First-principles data

CuAu-I ordered GaInAs2, interstitial S diffusion, an ordered alloy, path: the lowest for long-range travel within one plane, charge 0 by r²SCAN (remark: a rival form or path lies close; not checked against measurements) → migration barrier at a hydrostatic volumetric strain of -1.5% 0.885 eV, migration barrier at a hydrostatic volumetric strain of +1.5% 0.850 eV, activation energy for migration under -2% biaxial strain in the (001) plane 1.010 eV, activation energy for migration under +2% biaxial strain in the (001) plane 0.720 eV, activation energy for migration in the most favorable orientation, uniaxially stressed to -1% strain along [100] in tetragonal-cell indexing 0.903 eV, activation energy for migration in the most favorable orientation, uniaxially stressed to +1% strain along [100] in tetragonal-cell indexing 0.836 eV
gallium zinc oxide (amorphous, 2 Ga per 1 Zn), Ga atom (bonded to 4 O; 2.70 Å from the defect) at an O vacancy holding one H (charge -1; as H on metal; the missing O was bonded to 3 Ga; nearest metals Ga at 1.2 Å, Ga at 1.8 Å, Ga at 2.8 Å, Ga at 2.9 Å and Zn at 3.5 Å) by r²SCAN (remark: not checked against measurements; a learned potential made the glass; metals trap two of the electrons; without the cell's charged background, about 0.2 eV higher per unit of positive charge; with the core hole its sign may differ) → Ga 1s binding energy shift in the initial-state approximation, relative to the Ga mean in the pristine film 0.21 eV, Ga 1s binding energy shift without final-state effects, relative to the same atom in the absence of the defect 0.13 eV
α-cristobalite SiO2(101) slab with 4.9 single Si–OH groups per square nanometer of surface, reaction O-Sn(NMe2)(OH)2* + H2O → O-Sn(OH)3* + HNMe2 (co-reactant's ligand exchange; following O-H* + Sn(NMe2)4 → O-Sn(NMe2)3* + HNMe2 and then O-Sn(NMe2)3* + H2O → O-Sn(NMe2)2(OH)* + HNMe2 and then O-Sn(NMe2)2(OH)* + H2O → O-Sn(NMe2)(OH)2* + HNMe2; the grafted Sn is bonded to one O of the surface), periodic cell with a 1.63 nm² cross section by transition-state theory on r²SCAN+rVV10 (remark: this method missed its lab check on barriers; the products lie above the transition state) → base-10 logarithm of the forward reaction rate constant (s⁻¹) from the adsorbed complex at 100 °C 11.1, base-10 logarithm of the forward reaction rate constant (s⁻¹) from the adsorbed complex at 200 °C 11.5, base-10 logarithm of the forward reaction rate constant (s⁻¹) from the adsorbed complex at 300 °C 11.7, base-10 logarithm of the forward reaction rate constant (s⁻¹) from the adsorbed complex at 400 °C 11.9
gaseous Y(vinyl)3, name: trivinylyttrium by ωB97M-V without VV10//ωB97X-D3(BJ) → permanent dipole moment (PDM) 0.12 D